First-principles data

| Formula | Symmetry | Method | Result |
|---|---|---|---|
| barium–oxygen complex in 10 nm thick Ga21In15N36 | - | VASP (PBE+U) | energy level above the valence-band maximum (VBM) 0.5556 eV; electron-capture barrier energy 0.514 eV; log10 of the SRH recombination lifetime -4.74 s |
| ZnSnF6 | Pn-3 | r²SCAN | calculated direct gap E_g^dir 4.59 eV |